DFT results

At the SCAN+rVV10 level, monoclinic Li3TaO4 in Pm (remark: doubtful: the cell isn't fully relaxed) shows an energy relative to the Pmn21 order of 190.4 meV/atom.

At the rVV10 level, triclinic C6H2Ga2Cl2O4 in P-1 (+1.6% uniaxial strain along [100], other dimensions held) shows an energy relative to the unstrained cell of 0.452 meV/atom and a uniaxial stress, positive in tension of 0.683 GPa.